Calculated properties

At the r2SCAN+rVV10 level, the (110) face of monoclinic WAlO$_4$ (C2/m, #12) (14.5 Å thick film) shows a surface energy σ of 1.87 J m⁻². At the hybrid DFT (HSE06) level, tetragonal Pt$_2$Al (I4/mmm, #139) shows a near-Fermi-level density of states (DOS, window half-width ≈ 0.4 eV) of 0.299 states/eV per atom. At the DFT (LDA) level, the (101) face of tetragonal BaIn$_2$Te$_4$ (P4/nbm, #125) (8.1 Å thick film) shows an ionisation energy of 5.29 eV. According to DFT-PBEsol, a slab cut parallel to the (110) plane of ScSbSe (thickness: approx. 11 Å, indexing: ordered cell) has a near-Fermi-level density of states (DOS, window half-width ≈ 0.2 eV) of 0.446 states/eV per atom. At the BEEF-vdW level, tetragonal CsCuF$_3$ (I4/mcm, #140) (remark: doubtful: it includes the strain energy of another functional's geometry) shows a formation energy of -2.15 eV/atom. According to AM05, Zr substituting for Mo in scheelite-type BaMoO4 (I41/a) (1 in 4) has a net μ$_{spin}$ per cell of 2 Bohr magnetons and a largest atomic spin magnetic moment of 0.557 Bohr magnetons. At the WC level, Ru incorporated on the Ga sublattice ($\mathrm{Ru_{Ga}}$) (site 2 of 3) in monoclinic In$_5$Ga$_3$P$_4$As$_4$ (Cm, #8) (sublattice concentration 1/6) (remark: doubtful: the moment doesn't fit the electron count, so bands are partly filled on this k-mesh) shows a net μ$_{spin}$ per cell of 0.553 Bohr magnetons and a largest atomic spin magnetic moment of 0.250 Bohr magnetons. At the DFT-PBEsol level, a neutral interstitial H atom ($\mathrm{H_{i}}$) in orthorhombic Cs$_2$LiPO$_4$ (Cmc2$_1$, #36) (32-atom host supercell) (remark: doubtful: the cell's symmetry or starting geometry may have kept it from a lower structure) shows a largest atomic spin magnetic moment of 0.055 Bohr magnetons. At the DFT-PBEsol level, tetragonal Ti$_2$CoCu (P4mm, #99) shows an atomic volume of 13.3 Å³ per atom. According to rVV10, monoclinic NbW$_2$S$_4$Te$_2$ (Cm, #8) has a formation energy of -0.68 eV/atom. At the DFT (r2SCAN) level, tetragonal TlHF$_2$ (I4/mcm, #140) shows a hole effective mass m$_h$* harmonically averaged over directions of 1.080 m_e. According to DFT (r2SCAN), the (110) face of cubic ZnGaBi (F$\bar{4}$3m, #216) (18.6 Å thick film) has a surface energy σ of 0.43 J m⁻². According to HSE03, Sc3In2GaN6 (Pm) has a theoretical largest spacing between adjacent energy levels near the Fermi level of 1.799 eV and a theoretical occupied-unoccupied gap of 1.799 eV. According to hybrid DFT (HSE06), the (010) face of orthorhombic NiAsS (Pca2$_1$, #29) (16.8 Å thick film) has a near-Fermi-level density of states (DOS, window half-width ≈ 0.2 eV) of 0.419 states/eV per atom. According to SCAN+rVV10, Ga incorporated on the Fe sublattice ($\mathrm{Ga_{Fe}}$) (15-fold site) in xifengite (Fe$_5$Si$_3$) (sublattice concentration 1/20) (remark: doubtful: it includes the strain energy of another functional's geometry) has an energy of substitution of 0.96 eV. At the hybrid DFT (HSE06) level, the neutral As vacancy ($\mathrm{V_{As}}$) in monoclinic Fr$_2$GeAs$_2$ (C2/c, #15) (30-atom simulation cell, with respect to the elemental phases) (remark: doubtful: it includes the strain energy of another functional's geometry) shows an energy of formation of 1.81 eV. According to DFT (r2SCAN), monoclinic Zn$_3$SeTe$_2$ (Cc, #9) has a theoretical direct band gap of 1.691 eV. At the DFT (r2SCAN) level, Sn incorporated on the In sublattice ($\mathrm{Sn_{In}}$) (next to 4 In and 8 Ti) in orthorhombic Ti$_5$In$_3$ (Cmmm, #65) (sublattice concentration 1/12) shows a unit cell dimension a of 8.470 Å, a unit-cell edge length b of 8.467 Å, a lattice parameter c of 4.147 Å, a doped-site bond distance d$_{avg}$, averaged over the 12 nearest neighbours of 3.008 Å and a relative change in volume per atom of 0.058 %. At the DFT-PBEsol level, P substituting for S (next to 2 S) in KTlS3 (Cc) (1 in 24) shows a net μ$_{spin}$ per cell of 1 Bohr magnetons and a largest atomic spin magnetic moment of 0.190 Bohr magnetons. At the hybrid DFT (HSE06) level, the neutral C vacancy ($\mathrm{V_{C}}$) in tetragonal Al$_2$CO (P$\bar{4}$m2, #115) (32-atom simulation cell, with respect to the elemental phases) (remark: doubtful: it includes the strain energy of another functional's geometry) shows an energy of formation of 2.78 eV. At the WC level, Ca6Zn5Ga (C2/m) shows a near-Fermi-level density of states (DOS, window half-width ≈ 0.4 eV) of 0.612 states/eV per atom. At the DFT (r2SCAN) level, the (10$\bar{1}$0) face of hexagonal MgCu$_3$Ga$_2$ (P6$_3$/mmc, #194) (10.8 Å thick film) shows a mean distance to the closest neighbouring atom of 2.509 Å, a slab thickness between the outermost nuclei of 9.795 Å and a smallest interatomic separation of 2.412 Å. At the SG4 level, rhombohedral La$_4$AsTe$_3$ (R$\bar{3}$m, #166) shows a near-Fermi-level density of states (DOS, window half-width ≈ 0.2 eV) of 0.546 states/eV per atom. According to DFT (r2SCAN), the neutral H vacancy ($\mathrm{V_{H}}$) in rhombohedral SrAsH (R3m, #160) (48-atom simulation cell, with respect to the elemental phases) has an energy of formation of 0.72 eV.